Computed values

CoNbSi (F-43m, cubic) by PBEsol => effective mass of electrons 0.21 m0
Ga5InTe4S2 (Cm, monoclinic) by HISS => effective mass of electrons 0.36 m0
YbLaH2O4 (Pm, monoclinic) by HSE06 => effective mass of electrons 0.51 m0
lutetium pyrogermanate (C2/m, monoclinic) by r²SCAN+D3(BJ) => effective mass of electrons 0.41 m0